Task: estimate the r2SCAN result for Ga₄Co₅Fe (P4/mmm) (remark: doubtful).
Answer: volume 11.6 Å3/atom

Task: estimate the PBEsol result for the Fe_Co defect in L12-ordered Pt₃Co (1 in 8).
Answer: density of states within about 0.4 eV of the Fermi energy 1.287 states/eV per atom, spin polarisation near the Fermi level -43.63 %, net μ_spin per cell 22.99 μ_B and largest local spin magnetic moment μ_spin 3.135 μ_B

Task: estimate the HSE06+D3(BJ) result for the Al_Si defect in InSiS₃ (P-31m) (1 in 6) (remark: doubtful: it includes the strain energy of another functional's geometry).
Answer: substitutional energy 0.52 eV

Task: estimate the OFR2 result for the P_O defect (site 3 of 8) in Ti₃NbO₈ (Cm) (1 in 24).
Answer: density of states within about 0.4 eV of the Fermi energy 0.406 states/eV per atom

Task: estimate the r2SCAN result for the neutral V_Br defect (6-fold site) in GaK₄Br₅ (I4) (30-atom cell, from the pure elements).
Answer: defect formation enthalpy ΔHf 4.03 eV

Q: What does r2SCAN give for Mn₉Si₂Ge (P-3m1)?
A: The crystal density is 6.687 g/cm^3, the average nearest-neighbor distance ⟨dNN⟩ is 2.612 angstrom, the a is 5.265 angstrom, the c is 6.447 angstrom, the avg. distance from Ge to its 12 NNs is 2.647 angstrom and the avg. distance from Si to its 12 NNs is 2.625 angstrom.

Q: What does HSE06 give for Rb substituting for Cs in CsKZnSn (P21/m) (1 in 8)?
A: The calculated largest energy gap near the Fermi level is 0.653 eV and the calculated E_gap (HOMO-LUMO) is 0.653 eV.

Q: What does r2SCAN give for the As_Si defect (site 1 of 4) in Fe₃MnSi₈ (P4/mmm) (6.25% As) (remark: doubtful: the cell isn't fully relaxed)?
A: The density of states within about 0.4 eV of the Fermi energy is 0.341 states/eV per atom, the spin polarisation near the Fermi level is 29.68 %, the net μ_spin per cell is 1.889 μ_B and the largest local spin magnetic moment μ_spin is 0.367 μ_B.

Task: estimate the SOGGA result for a sheet of ZrTi2Sn2S10 (C2/m) (1 layer).
Answer: hole effective mass (harmonic mean over directions) 0.341 m_0

Task: estimate the r2SCAN result for the (110) face of In₂PAs (P4/mmm) (13.9 Å film).
Answer: density of states within about 0.2 eV of the Fermi energy 0.600 states/eV per atom

Task: estimate the HSE06 result for Hf3Co2Au3 (P-62m).
Answer: calculated bandgap 0.00 eV

Q: What does r2SCAN give for Zn₂CaRb₂S₄ (C2/m)?
A: The a is 15.34 angstrom, the unit-cell parameter b is 3.997 angstrom and the c is 7.808 angstrom.